Computed values

compound & space group & case & functional & remark & isotropic ⁷³Ge hyperfine coupling a [MHz] & axial ⁷³Ge hyperfine coupling b (A∥ = a + 2b) [MHz] \\
\hline
diamond-cubic germanium & - & S–vacancy complex (S$_\text{Ge}$–Va$_\text{Ge}$), at the measured lattice, charge +1, spin 1/2, about Cs symmetry, nucleus: Ge with 3 Ge at 2.47 to 2.54 Å, 3.52 Å from the atom with the most spin, mean of 2 alike & r2SCAN on HSE06 geometries & probably depends on the cell's size; sensitive to the k-mesh; the isotropic part lacks core polarization & -36.3 & -1.93 \\
rutile germania & P4$_2$/mnm & Cu at the Ge position, charge -2, spin 1/2, about C2h symmetry, nucleus: Ge with 6 O at 1.80 to 1.93 Å, 2.83 Å from the atom with the most spin, mean of 2 alike & DD-PBE0 on HSE06 geometries & the isotropic part lacks core polarization & 3.65 & 0.10 \\